Calculated properties

According to DD-PBE0 on HSE06 geometries, a Mn dopant on a Hf site (Mn_Hf) in m-hafnium(IV) oxide (charge -2, spin 5/2, about C1 symmetry, nucleus: O with 3 Hf at 2.08 to 2.20 Å and 1 Mn at 2.34 Å, 2.34 Å from the atom with the most spin) has an isotropic ¹⁷O hyperfine coupling a of -5.60 MHz, an axial ¹⁷O hyperfine coupling b (A∥ = a + 2b) of -1.16 MHz, a quadrupole coupling eQVzz/h of ¹⁷O of 0.55 MHz and a net spin on the atom (in its Voronoi cell) of 0.037 electrons. According to r²SCAN on HSE06 geometries, a C–As defect pair (C_Si–As_Si) in α-quartz silicon(IV) oxide in P3221, No. 154 (charge 0, spin 1/2, about C1 symmetry, nucleus: O with 1 Si at 1.62 Å and 1 As at 1.81 Å, 1.81 Å from the atom with the most spin) (remark: this charge is never the stable one; in a test radical the isotropic part was over 25% off the all-electron value) has an isotropic ¹⁷O hyperfine coupling a of -126 MHz and an axial ¹⁷O hyperfine coupling b (A∥ = a + 2b) of -35.8 MHz.